First-principles data

TaNbN2 (P-6m2), neutral hydrogen interstitial, supercell of 36 atoms by DFT (PBE) => electronic DOS in a window of about ±0.4 eV centered on the Fermi energy 0.148 states/eV per atom
LiMg14Sn (Amm2), neutral magnesium vacancy (site 6 of 7), supercell of 32 atoms by DFT (PBE) => electronic DOS in a window of about ±0.4 eV centered on the Fermi energy 0.389 states/eV per atom
VB2 (Cmmm) by AM05 => electronic DOS in a window of about ±0.4 eV centered on the Fermi energy 0.404 states/eV per atom
Ga2AlPSb2 (P3m1), neutral aluminum vacancy, supercell of 24 atoms by DFT (PBE) => electronic DOS in a window of about ±0.4 eV centered on the Fermi energy 0.286 states/eV per atom